Computed values

formula, symmetry, system, method, remark, result
a-SiO2 with an OH site density of 4.1 sites/nm², -, "(benzene)(1,3-cyclohexadiene)ruthenium adsorbed on a full inhibitor layer of (dimethylamino)trimethylsilane (bound by SiMe3(NMe2) + H* → SiC3H9* + C2H7N; 2.8 per nm²), less one molecule per cell,, 1.45 nm² supercell", ωB97M-V//r2SCAN+rVV10, not checked against measurements; one patch of a glass that a learned potential made; the slab has a lower form, "adsorption energy of the intact molecule, negative when bound -0.82 eV"
β-Si3N4(0001) slab terminated by 6.0 NH2 and 6.0 NH per square nanometer of surface, -, "B atom (in BCl2; bonded to 2 Cl, and to N of the surface) of the adsorbed product of the step N-H* + BCl3 → N-BCl2* + HCl, 0.67 nm⁻² coverage", r2SCAN ΔSCF on r2SCAN+rVV10 geometries, "not checked against measurements; the product may have lower forms; less sure, as electrons probably drifted into a level that the hole pulls down", B 1s binding energy shift relative to B bonded to 3 Cl in gas-phase BCl3 -3.76 eV; screening contribution to the B 1s binding energy shift with respect to B bound to 3 Cl atoms in gaseous BCl3 -1.30 eV
Si0.5Ge0.5(100)(2×1) surface with one hydrogen atom bonded to each end of every dimer, -, "Hf atom (bonded to H and 4 Br) of intact adsorbed HfBr4, 0.82 nm⁻² coverage", r2SCAN on r2SCAN+rVV10 geometries, one random arrangement of the alloy, atoms-in-molecules (AIM) charge on Hf in the ground state 2.16 e
CF2O/Cu(111), -, -, rev-vdW-DF2, this method missed its lab check on binding energies, "G_ads (harmonic), 10 Pa, 200 °C 0.90 eV; G_ads (harmonic), 10 Pa, 300 °C 1.11 eV; G_ads (harmonic), 10 Pa, 400 °C 1.31 eV"
bare α-Al2O3(0001), -, "surface O atom (bonded to 5 Al; 2.2 Å below the adsorbate-free surface's top heavy atom; one of 2 alike) beside intact adsorbed MgCp2, coverage 0.73 per nm²", r2SCAN on r2SCAN+rVV10 geometries, "partly dissociated, with a bond stretched by over 18%", "atoms-in-molecules (AIM) charge on O in the ground state -1.70 e; Bader charge on core-ionised O, counting the hole's positive charge -0.99 e; range of initial-state O 1s core-level shifts among like atoms (max − min) 0.07 eV"
splitting of surface-bound BC into surface-bound B and C atoms on (0001)-oriented ruthenium, -, -, optB88-vdW//rev-vdW-DF2, the same calculation in rev-vdW-DF2 missed its lab check, activation energy from the adsorbed reactant 0.92 eV
AlSb, -, "Na_Al, Δμ_i = 0 for all elements, relative to the elemental phases", rev-vdW-DF2 with HSE06 band edges, not checked against measurements, formation energy for E_F in the middle of the band gap 1.51 eV; thermodynamically stable charge state at E_F = E_VBM + E_g/2 -1 e
amorphous InGaZnO4 with 6.9 OH per nm², -, "(dimethylamino)trimethylsilane adsorbed, 1.16 nm² cell", rev-vdW-DF2//r2SCAN+rVV10, not checked against measurements; one patch of a glass that a learned potential made; the slab has a lower form, "adsorption energy of the intact molecule, negative when bound -0.89 eV"
wz-AlN with a cation-site Gd concentration of 8.33%, -, "zero stress, single Al44Gd4N48 SQS, monodomain state", DFT-PBEsol, not checked against measurements, C11 331 GPa; C12 135 GPa; C13 114 GPa; C33 307 GPa; C44 98 GPa
an isolated pair of neutral C and Ta atoms, -, lowest electronic state found, scalar-relativistic r2SCAN, -, highest occupied orbital eigenvalue ε_H at 0.2 Å -4.67 eV; highest occupied orbital eigenvalue ε_H at 0.25 Å -6.11 eV; highest occupied orbital eigenvalue ε_H at 0.3 Å -5.63 eV; highest occupied orbital eigenvalue ε_H at 0.35 Å -4.58 eV; highest occupied orbital eigenvalue ε_H at 0.4 Å -3.62 eV; highest occupied orbital eigenvalue ε_H at 0.45 Å -2.97 eV
YAG (Al5O12Y3), Ia-3d, Ge_Y, r2SCAN with HSE06 band edges, such peaks were too low in GaN; this method missed its lab check on levels, luminescence peak if a centre of charge -1 captures a hole radiatively 1.87 eV
"Br atom transfer from adsorbed SiBrCl to the Si-terminated NbSi2(10-12) surface, leaving SiCl*", -, -, r2SCAN+rVV10//rev-vdW-DF2, not checked against measurements, reaction energy with each species adsorbed separately -1.07 eV
"CH2N/TiSi(210) (Si termination, lattice parameters b < c < a)", -, -, RPBE//rev-vdW-DF2, the same calculation in rev-vdW-DF2 missed its lab check, formation energy w.r.t. CH4(g) + NH3(g) + H2(g) 1.51 eV
bare Mo(110), -, "MoCl5 adsorbed on a full inhibitor layer of butanal (bound by butanal → C4H7O* + ½ H2; 5.9 per nm²), 1.54 nm² cell", optB88-vdW//r2SCAN+rVV10, "not checked against measurements; it binds more strongly between the inhibitors; the adsorbed precursor is ionized, so this holds only at about one per cell", "adsorption energy of the intact molecule, negative when bound -1.57 eV"
H-covered Si(110), -, "reaction SiH3(g) + H* → SiH4(g) (abstraction by a radical) at a surface Si atom, 1.25 nm² surface cell", r2SCAN+rVV10, not checked against measurements, "E(separated products) − E(separated reactants) -0.51 eV; product-complex energy relative to the separated reactants (products adsorbed, not yet desorbed) -0.65 eV; E_des (product) 0.14 eV"
gaseous Et2O⁺, -, "doublet, cation of: diethyl ether", ωB97X-D3(BJ), -, min. signed Hirshfeld charge on one CH3 unit 0.14 e; maximum Hirshfeld group charge q_max(CH3) 0.15 e; min. signed Hirshfeld charge on one CH2 unit 0.28 e; maximum Hirshfeld group charge q_max(CH2) 0.32 e; Hirshfeld charge on O 0.11 e; minimum stockholder (Hirshfeld) spin population summed over the atoms of one CH3 group 0.01
gas-phase dissociative electron attachment e⁻ + HfBr(NMe2)2 → HfBr(NMe2)⁻ + NMe2, -, -, B2GP-PLYP-D3(BJ)//ωB97X-D3(BJ), not checked against measurements, thermochemical onset at 0 K 3.31 eV
gaseous Si(OMe)2(OEt), -, name: ethoxodimethoxosilicon, binary-encounter-Bethe (BEB) theory on Hartree-Fock orbitals with an ωB97M-V threshold, not checked against measurements, electron-impact TICS at 8 eV 0.0718 Å²; electron-impact TICS at 10 eV 0.342 Å²; electron-impact TICS at 12 eV 0.580 Å²; electron-impact TICS at 15 eV 1.72 Å²; electron-impact TICS at 20 eV 4.99 Å²; electron-impact TICS at 30 eV 10.7 Å²
breaking of the germanium–germanium bond in Ge(GeH3)(SiH3)(OH)-GeH3 (a molecular model of SiGe) by the HF2⁻ ion in water, -, "3 additional explicit water molecules, 1 M etchant, direct pathway without adduct formation", PBE0-D3(BJ)/SMD//B3LYP-D4, this method missed its lab check, "G_rel of the reactant complex (RC) at 25 °C, with the infinitely separated reactants set to zero 21.8 kJ mol⁻¹; Gibbs energy of the first intermediate relative to the separated reactants (with the bond broken and a new group on the center, 25 °C) 120.0 kJ/mol; ΔG(TS2) vs. separated reactants (Ge–F formation, 3 H transfers, 25 °C) 151.2 kJ mol⁻¹; relative Gibbs energy ΔG of INT2 (bond cleaved, incoming group bound to the central atom, 25 °C, separated reactants as zero) 140.3 kJ mol⁻¹; TS3 Gibbs energy vs. free reactants (2 H transfers, 25 °C) 148.9 kJ mol⁻¹; G_rel of the product complex (25 °C, reference: infinitely separated reactants) 36.2 kJ mol⁻¹"
the gas-phase reaction SiH2(NHtBu)2 → SiH(NHtBu)2 + H, -, -, PBE0-D3(BJ), -, reaction enthalpy for bond cleavage at 298 K 370.4 kJ mol⁻¹; reaction entropy at 298 K and 1 bar 123 J/(mol K)
the reaction cyclo[CCHCH(O)CH2CH2CH]* + O* → cyclo[CCCH2CH2CH(O)CH]* + OH* on W(110), -, -, harmonic transition-state theory on rev-vdW-DF2, this method missed its lab check on barriers, "lg(k_f/s⁻¹) at 200 °C, site-normalised, unit coverages 2.6; lg(k_f/s⁻¹) at 300 °C, site-normalised, unit coverages 4.5; lg(k_f/s⁻¹) at 400 °C, site-normalised, unit coverages 5.8; log10 of the reverse rate constant in s⁻¹ at 300 °C, per site at unit coverages 7.7"
the aqueous cleavage of the Si-O bond of SiF2-O in the ring SiF2O(SiH2O)2 (a cluster model of strained SiO2) by HF2⁻, -, "3 further explicit waters, etchant at 1 mol/L, associative path", PBE0-D3(BJ)/SMD//B3LYP-D4, this method missed its lab check; the change with temperature is unreliable, lg(k/s⁻¹) per bond from Eyring theory at 80 °C and c(etchant) = 1 mol/L 7.0
cation-codoped polar orthorhombic ZrO2 containing Y (12.5% of cation sites) and Ta (12.5% of cation sites), -, "mechanically free, single Zr24Y4Ta4O64 SQS, monodomain, long axis as 1, polarization as 3, sign of P taken from the fluorite reference", DFT-r2SCAN, not checked against measurements, C44 81 GPa; C55 72 GPa; C66 113 GPa
an isolated pair of neutral Mn and Ge atoms, -, "lowest electronic state found, spin-unrestricted", scalar-relativistic r2SCAN, -, net number of unpaired spins at a separation of 0.25 Å 1; net number of unpaired spins at a separation of 0.3 Å 1; net number of unpaired spins at a separation of 0.35 Å 1; net number of unpaired spins at a separation of 0.4 Å 1; net number of unpaired spins at a separation of 0.45 Å 1; net number of unpaired spins at a separation of 0.5 Å 1